Ca₆SnO₈ [Fm3̄m, No. 225] by HSE -> electron band mass 0.40 m0
MgLi₂SiSSe₃ [Cm, No. 8] by LDA -> electron band mass 0.25 m0
MgCd₂Zn₂Te₅ [R3m, No. 160] by GGA-PBEsol -> electron band mass 0.08 m0
AuGeP [R3m, No. 160] by HSE -> electron band mass 0.17 m0
MgLi₂SnSe₃Te [Cm, No. 8] by WC -> electron band mass 0.22 m0
NaLi₂V₃O₆ [Cm, No. 8] by r²SCAN+rVV10 (remark: doubtful) -> electron band mass 1.22 m0
ZrIrBi [F-43m] by MN15-L -> electron band mass 0.14 m0
Li₂HgSnSSe₃ [Cm, No. 8] by r²SCAN -> electron band mass 0.18 m0